a shorted metal-ferroelectric-metal structure of Pca2_1 Hf0.5Zr0.5O2(001) with W(110) as top and bottom electrodes (8 cation planes thick, ordered alloy, bcc W strained to fit the film, abrupt single-domain model, polarization counted from cubic fluorite, with Ti in place of all the outermost cations at its top interface, polarized toward the top interface) was studied in LDA on r2SCAN+rVV10 geometries (remark: the same calculation in HSE06 missed its lab check), where its electron SBH at the interface on the head side of the polarization vector equals 1.82 eV.
Within LAK on r2SCAN geometries, an In atom (bonded to 6 O; 3.83 Å from the defect) at an O vacancy with one H 2.3 Å away (charge +1; as H on metal; the missing O was bonded to 1 In, 1 Ga and 2 Zn; the metals nearest to the vacant site are Ga at 2.0 Å, Zn at 2.2 Å, Zn at 2.4 Å, In at 3.0 Å and Ga at 3.1 Å) in non-crystalline InGaZnO4 (remark: such values missed their lab check, which had only other elements; a learned potential made the glass) is found to have an indium-115 quadrupolar coupling C_Q of 160 MHz.
Within HISS, a Cr atom occupying a Mg lattice site (Cr_Mg) in magnesium oxide [Fm-3m] (N↑ − N↓ equivalent to 2 μB at q = +2 and 3 μB at q = +1) (remark: such values missed their lab check) is found to have an E_rel (q = +2, from the q = +1 geometry) of 1.27 eV, a Huang–Rhys factor in charge state +2, starting from the geometry of charge state +1 of 16, an effective phonon energy ħΩ in charge state +2, along the +2/+1 configuration coordinate of 76 meV, an E_rel (q = +1, from the q = +2 geometry) of 1.33 eV, a Huang–Rhys factor in charge state +1, starting from the geometry of charge state +2 of 17 and an effective phonon energy ħΩ in charge state +1, along the +2/+1 configuration coordinate of 74 meV.
Within r2SCAN+rVV10//rev-vdW-DF2, the reaction Si2H6* + F* → SiH3SiH2* + HF* on Ru(0001) precovered with 11.8 F per nm² (1.02 nm² cell) (remark: not checked against measurements; it may split as it lands; an adsorbed state may be short-lived) is found to have a surface reaction energy ΔE, each adsorbate in its own cell of -1.71 eV.
Within r²SCAN, Pt on Nb's site in Nb2N [P-31m] (remark: not checked against measurements) is found to have a Pt impurity formation energy, referenced to bulk Pt and bulk Nb of 2.40 eV.
Within r²SCAN, the complex formed by an In atom occupying a Hf lattice site and an Al atom occupying a Hf lattice site (In_Hf–Al_Hf) in baddeleyite-type hafnium oxide (in the q = -2 charge state) (remark: such values missed their lab check) is found to have an initial-state O 1s core-level binding-energy shift relative to the perfect crystal (single atom 3.1 Å from the defect center, lower value of the 2 inequivalent sites at that distance) of -0.68 eV, an initial-state O 1s core-level binding energy shift relative to the pristine crystal for an atom 3.1 Å from the defect center (higher value of 2 inequivalent site types at that distance) of -0.58 eV, an O 1s binding energy shift relative to defect-free bulk in the initial-state approximation (single atom 3.3 Å from the defect centre) of -1.16 eV, an O 1s binding energy shift relative to defect-free bulk in the initial-state approximation (single atom 3.4 Å from the defect centre) of -0.63 eV, an initial-state O 1s core-level binding-energy shift relative to the perfect crystal (single atom 3.9 Å from the defect center, lower value of the 2 inequivalent sites at that distance) of -0.70 eV and an initial-state O 1s core-level binding energy shift relative to the pristine crystal for an atom 3.9 Å from the defect center (higher value of 2 inequivalent site types at that distance) of -0.46 eV.
Within HSE, C on Si's site next to vanadium (V, which isn't a vacancy) on Si's site in 4H-SiC [P63mc] (in its lowest form at each charge) (remark: not checked against measurements) is found to have a ΔE_f (q = 0) at a hydrostatic volume change ΔV/V_0 = -1.5% of -149 meV, a ΔE_f (q = 0) at a hydrostatic volume change ΔV/V_0 = +1.5% of 143 meV, an E_form(ε_biax = -2%) − E_form(ε_biax = 0), (001) plane, q = 0 of -322 meV, an E_form(ε_biax = +2%) − E_form(ε_biax = 0), (001) plane, q = 0 of 243 meV, a ΔE_form (-1% strain, uniaxial stress ∥ [100], q = 0, most stable orientation) of -79 meV and a ΔE_form (+1% strain, uniaxial stress ∥ [100], q = 0, most stable orientation) of 20 meV.
Within HSE, a Pt atom occupying an Al lattice site (Pt_Al) in GaAl3P4 [P-43m] (ordered phase of the alloy) is found to have a zero-phonon line for hole capture in charge state -1 of 1.22 eV, a relaxation energy E_rel (hole capture, initial charge -1) of 0.22 eV, an average phonon energy for hole capture in charge state -1 of 31 meV, a lower limit of the Huang-Rhys parameter for hole capture at q = -1 of 7.0, a classical barrier for nonradiative hole capture in charge state -1 of 1.13 eV and a free-to-bound emission peak (radiative hole capture, initial q = -1) of 1.00 eV.
An O atom (bonded to 2 In and 1 Ga; 3.73 Å from the defect) at an O vacancy (charge 0; the missing O was bonded to 4 In; nearest metals In at 1.8 Å, In at 2.0 Å, In at 2.4 Å, In at 2.6 Å and In at 3.3 Å) in amorphous In-Ga mixed oxide with a molar In-to-Ga ratio of 3:1 was studied in r²SCAN (remark: such values missed their lab check; a learned potential made the glass; it may ionize in a larger cell), where its ¹⁷O C_Q equals 5.26 MHz and its asymmetry parameter η of the electric field gradient tensor equals 0.57.
Within HSE06 on r2SCAN geometries, an O atom (bonded to 2 Ga and 1 Zn; 3.20 Å from the defect) at interstitial H (charge -1; as a hydroxyl; nearest metals Zn at 2.5 Å, Ga at 2.5 Å, Zn at 2.5 Å, Ga at 2.6 Å and Ga at 3.0 Å) in amorphous Ga-Zn mixed oxide with a molar Ga-to-Zn ratio of 1:1 (remark: such values missed their lab check; a learned potential made the glass; metals trap two of the electrons; includes a lasting rearrangement of the glass) is found to have a ¹⁷O C_Q of 5.86 MHz.
Within PBEsol ΔSCF on r2SCAN geometries, the complex formed by a S atom occupying an As lattice site and a Cu atom occupying a Ga lattice site (S_As–Cu_Ga) in zinc-blende gallium arsenide [F-43m] (charge -1, atom: As with 1 Cu at 2.37 Å and 3 Ga at 2.42 to 2.43 Å, 2.4 Å from the defect) (remark: such values missed their lab check; one k-point can split like atoms by about 0.3 eV) is found to have a ΔE_B(As 3d) relative to the perfect crystal of -0.62 eV.
Within r2SCAN+rVV10, the reaction Si-O + CH3OH → Si-OCH3 + H-O of one molecule with one Si-O bond in amorphous HfSiO4 (at one 1.63 Å bond picked as typical, with the attacked Si bonded to 4 O, and the leaving O to 1 Si and 1 Hf at an angle of 137° to the bond) (remark: a learned potential made the glass; other bonds change too; the highest of 2 saddles; the attacked bond doesn't fully break; a higher saddle may lie on the way) is found to have a zero-point energy (ZPE) contribution to the transition state energy, referenced to the isolated molecule and the empty glass of 0.13 eV.
Cd solute in tantalum hemicarbide [P-3m1] (chemical potentials bounded by the elemental phases or spontaneous vacancy formation, competing compounds not considered) was studied in r²SCAN (remark: not checked against measurements), where its activation energy for interstitial diffusion at equilibrium under Ta-rich conditions, referenced to the most stable site equals 8.62 eV and its activation energy for interstitial diffusion at equilibrium under C-rich conditions, referenced to the most stable site equals 9.72 eV.
A surface Ga atom (bonded to 3 N, and to Cl of the adsorbate; 0.1 Å below the adsorbate-free surface's top heavy atom) beside reacted AlCl3 (split into AlCl2 (on Ga and N) and Cl (on Ga)) on clean (10-10)-oriented GaN surface (at a coverage of 1.01/nm²) was studied in HSE06 ΔSCF on r2SCAN+rVV10 geometries (remark: its lab check passed, but had no case like this; its calibration, in a metal, may not carry over; other products may be lower), where its E_B(Ga 2p3/2) (adsorbate-free surface E_vac = 0, calibrated to one experimental line) equals 1122.60 eV.
Tc on Al's site in α-Al2O3 [R-3c] (net spin 1 μB at charge +3 and 2 μB at charge +2) was studied in r²SCAN (remark: one charge would lose its carrier to a band; such barriers missed their lab check, and real ones can be far lower), where its classical barrier to hole trapping by the defect in charge state +2, from configuration-coordinate curves equals 0.31 eV.
a near-interface Si dangling bond (3 × O back bonds) with CH3 added, SiO2 on polar 4H-SiC faces (4.6 Å into a-SiO2 from interface 1, SiO2/4H-SiC(0001) (Si face)) was studied in HSE (remark: one site in one model; shallow levels aren't counted; a lower structure may be missing), where its thermodynamically stable charge state over the entire 4H-SiC band gap equals 0.00 e.
A surface O atom (bonded to Si, and to Zr of the adsorbate; 0.2 Å below the adsorbate-free surface's top heavy atom; one of 3 alike) beside the adsorbed product of the step O-H* + (O)2Zr(NMe2)2* → (O)3Zr(NMe2)* + HNMe2 (earlier: Zr(NMe2)4 binds at O-H and loses NMe2 as HNMe2, then the grafted group loses NMe2 as HNMe2 to another O-H) on amorphous SiO2 surface with OH at an areal density of 4.1 nm⁻² (at a coverage of 0.69/nm²) was studied in r2SCAN+rVV10 (remark: one small patch, and a learned potential made the glass; the surface is metastable, as it has a lower form; the product may have lower forms), where its bonded O–Si distance equals 1.59 Å and its O–Zr(ads) bond length equals 2.09 Å.
B on W's site in amorphous W36Si14N50 (mean over sites) was studied in RPBE on r2SCAN geometries (remark: not checked against measurements; a learned potential made the glass; some hops don't start from their lowest state; some hops differ from the host atom's; only 2 sites gave a value; sites were chosen for an easy hop of the host's atom), where its impurity–vacancy binding energy with a neighboring V_W (positive values mean attraction) equals -0.30 eV and its activation energy of the vacancy hop relative to that of W itself (difference in barriers minus vacancy binding) equals -0.24 eV.
Within HSE06 on r2SCAN geometries, an O atom (bonded to 4 In; 3.86 Å from the defect) at an O vacancy (charge +2; the missing O was bonded to 3 In; nearest metals In at 2.3 Å, In at 2.3 Å, In at 2.6 Å, In at 3.0 Å and In at 3.5 Å) in non-crystalline In2O3 (remark: such values missed their lab check; a learned potential made the glass; includes a lasting rearrangement of the glass) is found to have a ¹⁷O C_Q of -2.86 MHz.
Within r²SCAN, vacancy-mediated migration of Al in silver [Fm-3m] (on the Ag sublattice, in a pair with one Ag vacancy) (remark: not checked against measurements) is found to have a 3D migration barrier of 0.51 eV, an energy of the highest solute–vacancy exchange transition state above the lowest-energy solute–vacancy pair of 0.51 eV and a solute–vacancy binding energy (positive = attractive) of 0.04 eV.
An In atom (bonded to 5 O at 2.12 to 2.21 Å) in amorphous In-Ga mixed oxide with a molar In-to-Ga ratio of 2:1 (melt-quench model no. 6, without defects) was studied in HSE06 on r2SCAN geometries (remark: such values missed their lab check, which had only other elements; a learned potential made the glass), where its indium-115 quadrupolar coupling C_Q equals 390 MHz.
N substituting for O near the a-SiO2/a-InGaZnO4 interface (0.3 Å from interface 1 in a-SiO2, coordinated by 1 In, 1 Si and 1 Zn) was studied in HSE (remark: one site in one model; a metastable level; includes a wider rearrangement of the stack; this method missed its lab check; includes rebonding), where its vertical transition level relative to the a-InGaZnO4 valence band maximum, q = 0 → +1 equals -0.05 eV, its relaxation energy after the vertical transition from charge 0 to +1 equals 2.15 eV and its 1D configuration coordinate offset ΔQ, charge states +1/0 equals 17.0 amu^½ Å.
held-flat layered hexagonal Al0.75Sc0.25N with 6.25% O substituting on the anion sublattice and 2.08% charge-compensating vacancies on the cation sublattice (Al35Sc12N45O3 SQS supercell, one configuration, coherent with wurtzite (0001) at +1% biaxial strain) was studied in HSE06 on r2SCAN+rVV10 geometries (remark: not checked against measurements), where its valence band maximum relative to that of the wurtzite film, aligned at the anions equals 1.12 eV and its CBM relative to the wurtzite film's CBM (anion-aligned) equals -0.34 eV.
ruthenium interstitial in amorphous As2Se3 (charge state 0, averaged over cells) was studied in HSE06 on r2SCAN geometries (remark: not checked against measurements; a learned potential made the glass; the guest binds to a flaw of the glass in some cells; a lower path may be missing), where its migration energy barrier to a distance of 10 Å, referenced to the lowest site equals 2.74 eV.